Computed values

amorphous In-Ga oxide (In:Ga = 2:1), In atom (bonded to 7 O at 2.06 to 2.55 Å), defect-free, quenched sample 8 by LAK on r²SCAN geometries (remark: such values missed their lab check, which had only other elements; a learned potential made the glass; the sign means little, as η is near 1) → ¹¹⁵In C_Q 176 MHz
clean rutile-TiO₂(110) slab, Si atom (in Cl3Si; bonded to 3 Cl, and to Ti of the surface) of the adsorbed product of the step Si2Cl6 → SiCl3* + SiCl3* (SiCl3 = trichlorosilyl), adsorbate coverage of 0.87 per nm² by HSE06 ΔSCF on r²SCAN+rVV10 geometries (remark: not checked against measurements; the product may have lower forms) → Si 2p3/2 CLS vs. the Si site with 3 Cl and one Si as bonded neighbors in gas-phase Si₂Cl₆ -2.12 eV
the product complex of the gas-phase protolysis YCp3 + HCl → YCp2Cl + CpH, singlet by ωB97X-D3(BJ) → H–C distance (bond formed in the reaction) 1.11 Å, Mayer bond order of the H–C bond formed in the reaction 0.90
aqueous cleavage of the Si-Br bond of Si(SiH3)3-Br (a cluster model of silicon after a halogen's etch) by water (helped by F⁻), associative pathway, 3 additional explicit waters, etchant concentration 1 mol/L by LC-ωPBE-D3(BJ)/SMD//B3LYP-D4 (remark: this method missed its lab check; the change with temperature is unreliable; rough, as its top isn't a saddle) → per-bond log10 TST rate (rate in s⁻¹) for 1 M etchant at T = 80 °C 7.7